Y₂TiNb₃N₈ (Cm) | DFT (r2SCAN) | bulk modulus B0: 237 GPa